DFT results

La6Cu6O17 (C2/m); r²SCAN+rVV10; degree of elongation of the equilibrium particle shape 1.18; flatness of the equilibrium crystal shape 1.054; percentage area of the main crystallographic form in the equilibrium habit 28 %; average surface energy of the equilibrium crystal shape 1.13 J m-2; formation energy of a 5 nm nanoparticle -2.156 eV atom⁻¹; particle sphericity from the Wulff construction 0.92